First-principles data

Q: What does RPBE//rev-vdW-DF2 give for the reaction Mo((CH3)3CN)Cl2* → MoCl2* + (CH3)3CN* on Mo(110) (remark: this method puts whole depositions too far uphill; a bond is so stretched that an adsorbate may be little more than its pieces)?
A: The reaction energy (each species adsorbed separately) is -1.17 eV.